Calculations on NiCoCaSi₂ (No. 131) with MACE-MPA-0 (machine-learned potential) yield a ΔHf of -0.62 eV atom⁻¹.
With PET-OMat-S (machine-learned potential), we obtain for CrTi₂N (No. 194) a ΔHf of -0.78 eV atom⁻¹.
Calculations on TiLiNa₂Cl₆ (No. 164) with SevenNet-0 (machine-learned potential) yield a ΔHf of -1.73 eV atom⁻¹.
With DFT-PBEsol, we obtain for Mo₂Ta (No. 194) a ΔHf of 0.08 eV atom⁻¹.
With MACE-MPA-0 (machine-learned potential), we obtain for V₂HfC₂ (No. 166) a ΔHf of -0.57 eV atom⁻¹.
With WC, we obtain for TiPbAs₂O₈ (No. 12) (remark: doubtful: it includes the strain energy of another functional's geometry) a ΔHf of -1.61 eV atom⁻¹.
Calculations on Zn₄Be₃S₅Se₂ (No. 160) with DFT-PBEsol yield a ΔHf of -0.83 eV atom⁻¹.
With DFT-r2SCAN, we obtain for AlAgY (No. 44) a ΔHf of -0.48 eV atom⁻¹.
Calculations on GaMo (No. 62) with vdW-DF-C09 (remark: doubtful: it includes the strain energy of another functional's geometry) yield a ΔHf of 0.17 eV atom⁻¹.
Calculations on LuSbO4 (P21/c) with DFT-PBEsol yield a ΔHf of -2.42 eV atom⁻¹.
With DFT-r2SCAN, we obtain for MnCu₃O₄ (No. 65) a ΔHf of -0.96 eV atom⁻¹.
With DFT-PBEsol, we obtain for Cd3Hg2Se4Te (R3m) a ΔHf of -0.38 eV atom⁻¹.